DFT results

isolated system of one neutral carbon atom and one neutral argon atom, lowest electronic state found, unrestricted calculation by scalar-relativistic r2SCAN => net number of unpaired spins (0.1 Å apart) 4, net number of unpaired spins (0.125 Å apart) 2, net number of unpaired spins (0.15 Å apart) 2, net number of unpaired spins (0.2 Å apart) 0.00, net number of unpaired spins (0.25 Å apart) 0.00, net number of unpaired spins (0.3 Å apart) 0.00
an isolated pair of neutral Cl and Ru atoms, lowest electronic state found, spin-unrestricted by scalar-relativistic ωB97M-V (remark: unlike r2SCAN's) => net number of unpaired spins (1 Å apart) 1
isolated system of one neutral iodine atom and one neutral gold atom, lowest electronic state found, unrestricted calculation by scalar-relativistic r2SCAN => net number of unpaired spins (1.1 Å apart) 0.00, net number of unpaired spins (1.2 Å apart) 0.00, net number of unpaired spins (1.3 Å apart) 0.00, net number of unpaired spins (1.4 Å apart) 0.00, net number of unpaired spins (1.5 Å apart) 0.00, net number of unpaired spins (1.6 Å apart) 0.00
isolated system of one neutral scandium atom and one neutral niobium atom, lowest electronic state found, unrestricted calculation by scalar-relativistic LDA (remark: unlike r2SCAN's) => net number of unpaired spins (0.45 Å apart) 0.00, net number of unpaired spins (1.2 Å apart) 2, net number of unpaired spins (1.3 Å apart) 2, net number of unpaired spins (1.4 Å apart) 2, net number of unpaired spins (1.5 Å apart) 2, net number of unpaired spins (1.6 Å apart) 2
isolated system of one neutral beryllium atom and one neutral magnesium atom, lowest electronic state found, unrestricted calculation by scalar-relativistic LDA (remark: unlike r2SCAN's) => net number of unpaired spins (2 Å apart) 0.00
isolated system of one neutral tellurium atom and one neutral xenon atom, lowest electronic state found, unrestricted calculation by scalar-relativistic Hartree-Fock (remark: unlike r2SCAN's) => net number of unpaired spins (0.4 Å apart) 4, net number of unpaired spins (0.6 Å apart) 2, net number of unpaired spins (2.8 Å apart) 2
isolated system of one neutral helium atom and one neutral nitrogen atom, lowest electronic state found, unrestricted calculation by scalar-relativistic ωB97M-V (remark: unlike r2SCAN's) => net number of unpaired spins (1.3 Å apart) 1
isolated system of one neutral sodium atom and one neutral indium atom, lowest electronic state found, unrestricted calculation by scalar-relativistic MP2 (remark: unlike r2SCAN's) => net number of unpaired spins (2.6 Å apart) 0.00